DFT results

Q: What does HSE06 on r2SCAN+rVV10 geometries give for the layered Ruddlesden-Popper perovskite Ba$_4$Zr$_3$O$_{10}$ (stress-free) (remark: not checked against measurements)?
A: The energy relative to 3 perovskite BaZrO3 + 1 rock-salt BaO is -207.7 meV per formula unit.

Task: estimate the HSE06 on r2SCAN geometries result for a Zn atom (bonded to 4 O; 2.99 Å from the defect) at an O vacancy (charge +2; the missing O was bonded to 1 In, 1 Ga and 2 Zn; nearest metals Zn at 2.1 Å, Zn at 2.3 Å, In at 2.5 Å, Zn at 3.0 Å and Ga at 3.1 Å) in melt-quenched amorphous InGaZnO$_4$ (quench rate 3 K/ps) (remark: such values missed their lab check; a learned potential made the glass; includes a lasting rearrangement of the glass).
Answer: ⁶⁷Zn quadrupolar coupling constant C_Q -19.9 MHz

Task: estimate the r2SCAN+rVV10 result for the dimer-reconstructed Si(100)-(2×1) surface, each dimer atom capped by one H, after uptake of 3.4 HF nm⁻² (1.18 nm² cell) (remark: a rebuilt layer, which a real surface needn't reach; this method missed its lab check on level shifts).
Answer: HOMO level of the slab relative to vacuum -5.86 eV and vacuum-aligned CBM energy of the slab -4.28 eV

Task: estimate the GGA-PBEsol result for the point defect Ru$_{\mathrm{Al}}$ in fcc Al (remark: this method missed its lab check).
Answer: formation energy change ΔE$_{form}$ for a -1.5% hydrostatic change in cell volume -78 meV, formation energy change ΔE$_{form}$ for a +1.5% hydrostatic change in cell volume 79 meV, ΔE$_f$ at -2% biaxial strain in the (111) plane -103 meV, ΔE$_f$ at +2% biaxial strain in the (111) plane 115 meV, ΔE$_f$ at -1% strain under uniaxial stress along [100] -12 meV and ΔE$_f$ at +1% strain under uniaxial stress along [100] 22 meV